Computed values

1. orthorhombic La₂Ir₃Ge₅ [No. 72], r2SCAN structure, axes c < a < b: r2SCAN + SOC ballistic conductance per unit area across the (001) plane 0.186 ×10¹⁵ S/m², ballistic conductance per unit area across the (100) plane 0.162 ×10¹⁵ S/m², ballistic conductance per unit area across the (010) plane 0.170 ×10¹⁵ S/m², ballistic conductance per unit area across the (110) plane 0.176 ×10¹⁵ S/m², ballistic conductance per unit area across the (101) plane 0.180 ×10¹⁵ S/m², ballistic conductance per unit area across the (011) plane 0.189 ×10¹⁵ S/m²
2. hexagonal Au₂InGa₂ [No. 194]: PBEsol (remark: not checked against measurements) ballistic conductance per unit area across the (0001) plane 0.505 ×10¹⁵ S/m², ballistic conductance per unit area across the (101̄0) plane 0.687 ×10¹⁵ S/m², ballistic conductance per unit area across the (112̄0) plane 0.698 ×10¹⁵ S/m², ballistic conductance per unit area across the (101̄1) plane 0.678 ×10¹⁵ S/m², orientation-averaged ballistic conductance per unit area 0.628 ×10¹⁵ S/m²
3. hexagonal Mg₃In [No. 194], r2SCAN structure: r2SCAN + SOC ballistic conductance per unit area across the (0001) plane 0.706 ×10¹⁵ S/m², ballistic conductance per unit area across the (101̄0) plane 0.677 ×10¹⁵ S/m², ballistic conductance per unit area across the (112̄0) plane 0.696 ×10¹⁵ S/m², ballistic conductance per unit area across the (101̄1) plane 0.714 ×10¹⁵ S/m²
4. tetragonal CaNiGe [No. 129], r2SCAN structure: r2SCAN + SOC ballistic conductance per unit area across the (001) plane 0.335 ×10¹⁵ S/m², ballistic conductance per unit area across the (100) plane 0.704 ×10¹⁵ S/m², ballistic conductance per unit area across the (110) plane 0.715 ×10¹⁵ S/m², ballistic conductance per unit area across the (101) plane 0.632 ×10¹⁵ S/m², ballistic conductance per unit area across the (111) plane 0.669 ×10¹⁵ S/m²
5. ZrSi2-type LuGe₂: r2SCAN + SOC (remark: not checked against measurements) ballistic conductance per unit area across the (001) plane 0.713 ×10¹⁵ S/m², ballistic conductance per unit area across the (100) plane 0.607 ×10¹⁵ S/m², ballistic conductance per unit area across the (010) plane 0.385 ×10¹⁵ S/m², ballistic conductance per unit area across the (110) plane 0.600 ×10¹⁵ S/m², ballistic conductance per unit area across the (101) plane 0.637 ×10¹⁵ S/m², ballistic conductance per unit area across the (011) plane 0.702 ×10¹⁵ S/m²
6. hexagonal BaSn₃ [No. 194], r2SCAN structure: r2SCAN + SOC ballistic conductance per unit area across the (0001) plane 0.636 ×10¹⁵ S/m², ballistic conductance per unit area across the (101̄0) plane 0.174 ×10¹⁵ S/m², ballistic conductance per unit area across the (112̄0) plane 0.178 ×10¹⁵ S/m², ballistic conductance per unit area across the (101̄1) plane 0.501 ×10¹⁵ S/m²
7. orthorhombic Lu₃Ni₂Ge₃ [No. 63], r2SCAN structure, axes a < b < c: r2SCAN + SOC ballistic conductance per unit area across the (111) plane 0.301 ×10¹⁵ S/m²
8. cubic MgAg₂Cd [No. 225]: r2SCAN + SOC (remark: not checked against measurements) ballistic conductance per unit area across the (001) plane 0.795 ×10¹⁵ S/m², ballistic conductance per unit area across the (110) plane 0.780 ×10¹⁵ S/m², ballistic conductance per unit area across the (111) plane 0.819 ×10¹⁵ S/m², orientation-averaged ballistic conductance per unit area 0.797 ×10¹⁵ S/m²